Simulation summary

Crystal	Symmetry	Case	Functional	Remark	Result	experiment
GeBiSbTe4	-	sheet	PW91	-	computed band gap 0.87 eV	-
4H-tin(IV) sulfide	#186	Cl at the S position (Cl_S) (site 2 of 2), 1-in-16 replacement	PBE+D3(BJ)	-	a 3.682 Å; c-axis length 11.61 Å; average bond length at the dopant site (3 nearest neighbors) 2.749 Å; volume change per atom 0.968 %	-
Sb4Se3Te3	#12	-	r²SCAN+D3(BJ)	doubtful: it includes the strain energy of another functional's geometry	heat of formation -0.17 eV/atom	-
(0 1 0)-oriented orthorhombic iron tetraboride surface	-	d_slab = 5.3 Å	DFT (PBE)	doubtful	work function φ 5.98 eV	-
cadmium mercury sulfide (CdHg4S5)	#44	(1 0 0) slab, d_slab = 6.2 Å	r2SCAN meta-GGA	-	conduction band minimum below the vacuum level 4.51 eV	-
Ge5Si9	R3m	-	DFT (PBEsol)	-	a 3.896 Å; c-axis length 66.73 Å	-
Ni (nickel)	-	(0 0 1) slab, d_slab = 3.5 Å	DFT (PBEsol)	-	surface energy 2.57 J/m2	Ni (Fm-3m): mean surface energy 2.28 J/m²
hafnium cobalt nickel silicide (HfCoNiSi2)	#119	(1 0 0) slab, d_slab = 5.6 Å	DFT (PBE)	-	net spin moment 0.06 μB/atom	-
Sn3SiGe5C9	#157	Bi at the Sn position (Bi_Sn), 1-in-6 replacement	DFT (PBEsol)	-	a 5.773 Å; c-axis length 8.261 Å; average bond length at the dopant site (4 nearest neighbors) 2.238 Å; volume change per atom 1.142 %	-
hafnium cobalt copper germanide (Hf2CoCuGe2)	#160	-	PET-OMat-S (machine-learned potential)	-	heat of formation -0.52 eV/atom	-
InBiSe2Te	#160	sheet, 3 ML	HSE06@PBE	-	computed band gap 0.94 eV	-
NbP (niobium phosphide)	#109	-	r2SCAN meta-GGA	doubtful: it includes the strain energy of another functional's geometry	heat of formation -1.11 eV/atom	-
(0 1 0)-oriented Pt3Se4Te2 surface	#12	d_slab = 7.7 Å	DFT (PBEsol)	-	work function φ 4.99 eV	-
magnesium zinc oxide (Mg2ZnO3)	#187	Cu at the Mg position (Cu_Mg) (site 2 of 3), 8.33% Cu-doped	HSE06 hybrid DFT	-	computed widest band gap in the vicinity of the Fermi level 3.604 eV; computed occupied-unoccupied gap 3.604 eV; net spin magnetization integrated over the cell 1 μ_B; largest local magnetic moment (spin contribution) 0.743 μ_B	-
(1 1 1)-oriented vacancy-ordered double perovskite rubidium hexachlorotellurate surface	-	d_slab = 18.3 Å	DFT (PBE)	-	surface energy 0.04 J/m2	-
calcium nickel zinc phosphide (CaNiZnP2)	#119	-	DFT (PBEsol)	-	a 3.860 Å; c-axis length 10.37 Å; density 4.860 g/cc; average nearest-neighbor distance ⟨dNN⟩ 2.481 Å; closest atom–atom distance 2.350 Å	-